DFT results

crystal, space group, case, method, average outward displacement of the defect's nearest neighbors [Å], maximum host-atom displacement [Å]
Al9Sc2Mg, "P4/mmm, no. 123", "neutral Sc(Mg), 48-site supercell", r2SCAN, 0.006, 0.022
MoS2Cl3, "P21/c, no. 14", "neutral Mo(Cl) (site 3 of 3), 24-site supercell", r²SCAN+D3(BJ), 0.303, 1.624
Co9NbTaTi, "P4mm, no. 99", "neutral V(Ta), 48-site supercell", PBEsol, -0.108, 0.118
Ag8BaTe6, "R-3, no. 148", "neutral V(Ag) (7-fold site), 30-site supercell", PBEsol, -0.336, 0.803
Ge4Bi3InTe10, "Pm, no. 6", "neutral V(Bi) (site 3 of 3), 36-site supercell", r²SCAN+rVV10, -0.075, 0.462
Cu3K3P2, "R-3m, no. 166", "neutral V(K) (14-fold site), 32-site supercell", r2SCAN, -0.129, 0.654
InSc6YN8, "R3m, no. 160", "neutral V(N) (site 6 of 8), 48-site supercell", r2SCAN, 0.057, 0.129
Sn4Pb2Se5Te, "P3m1, no. 156", "neutral Pb(Se) (site 2 of 5), 36-site supercell", r2SCAN, 0.058, 0.329
CuNiCaSi2, "I-4m2, no. 119", "neutral V(Ca), 25-site supercell", r2SCAN, -0.010, 0.042
Zn3Hg4Te7, "Cm, no. 8", "neutral V(Te) (site 2 of 7), 42-site supercell", r2SCAN, 0.074, 1.911
InPt2Ba5, "Fmmm, no. 69", "neutral V(Ba) (14-fold site), 32-site supercell", r2SCAN, -0.060, 0.257
Al3Cu2Pt3, "P4mm, no. 99", "neutral Cu(Al) (next to 6 Al, 4 Cu and 2 Pt), 32-site supercell", r2SCAN, -0.021, 0.114
PdPt3Zr2Si4, "P-4m2, no. 115", "neutral V(Pd), 40-site supercell", r2SCAN, -0.081, 0.209
Cu4CsSe3, "P4/mmm, no. 123", "neutral V(Cu), 32-site supercell", PBEsol, -0.058, 0.216
RbCsTe, "P4/nmm, no. 129", "neutral V(Te), 24-site supercell", r2SCAN, 0.081, 0.086
TlAuSb, "Pna21, no. 33", "neutral V(Au) (site 2 of 2), 24-site supercell", r2SCAN, -0.228, 0.551
PdSn6Bi2, P31m, "neutral Bi vacancy, 27-atom cell", PBEsol, -0.090, 0.200
CuYF6, "R-3, no. 148", "neutral Y(Cu), 32-site supercell", r2SCAN, 0.235, 0.319
ScPtPdNi, Pmmm, "neutral Ni vacancy, 32-atom cell", r2SCAN, -0.005, 0.059
Mg8Pd2Sn3, Cmmm, "neutral Mg vacancy (9-fold site), 26-atom cell", r2SCAN, -0.259, 2.064
MoK2O3S, "C2/m, no. 12", "neutral V(O) (2-fold site), 28-site supercell", HSE06, 0.281, 0.284
NiCs2P2S6, "P21/c, no. 14", "neutral S(P), 44-site supercell", HSE06, 0.023, 0.626
ScRhCu4, F-43m, "neutral Sc-on-Cu antisite, 24-atom cell", r2SCAN, 0.066, 0.125
Ni5CuTe8, "I-4m2, no. 119", "neutral V(Ni) (4-fold site), 28-site supercell", r2SCAN, 0.068, 0.069